First-principles data

free-standing HfO₂ slab (parent phase: tetragonal P42/nmc, orientation: (112), cation layers: 12), indexing cell: 3.6 × 3.6 × 5.2 Å, adsorbates: none, symmetry: constrained
functional: r2SCAN+rVV10
remark: not checked against measurements; keeps its phase only while its symmetry is held
mean cation–O bond length for 3-coordinate O at the surface: 2.16 Å
⟨q_Bader⟩ of surface O_3c: -1.31 e

slab model of the orthorhombic Pca21 Hf₀.₅Zr₀.₅O₂ (111) surface (free-standing, 8 cation layers), P along c, Hf and Zr ordered on alternate planes, F substituted for 4 O per 45 Å² on each face, 2 F per O removed
functional: r2SCAN+rVV10
remark: not checked against measurements
mean d(M–O_3c) at the P⁺ surface: 2.09 Å
mean Bader charge of 3-coordinate oxygen at the positively polarised face: -1.28 e
mean d(M–O_4c) at the P⁺ surface: 2.23 Å
mean Bader charge of 4-coordinate oxygen at the positively polarised face: -1.34 e

slab model of the orthorhombic Pca21 ZrO₂ (111) surface (free-standing, 2 cation layers), [001] polar axis, adsorbate-free, equilibrium in-plane lattice, areas and face polarity taken before relaxation
functional: r2SCAN+rVV10
remark: not checked against measurements; the film left that phase as it relaxed, and what it became depends on the search
average metal–oxygen bond distance for O bonded to 3 cations at the negatively poled surface: 2.13 Å
mean Bader charge on O atoms coordinated to 3 cations on the negatively poled surface: -1.32 e
average metal–oxygen bond distance for O bonded to 4 cations at the negatively poled surface: 2.16 Å
mean Bader charge on O atoms coordinated to 4 cations on the negatively poled surface: -1.35 e